DFT results

1. hydrogenated amorphous SiC with 42 atomic percent hydrogen (simulated as Si40C44H60), one H2 molecule, at one cell's lowest site, centred 2.74 Å from the nearest atom of the undisturbed glass, closest contact H to H 2.60 Å: r²SCAN+rVV10 (remark: not checked against measurements; the glass is a bond-switching model) solution energy (from the free gas, negative if bound) -0.14 eV, zero-point correction to the solution energy 0.04 eV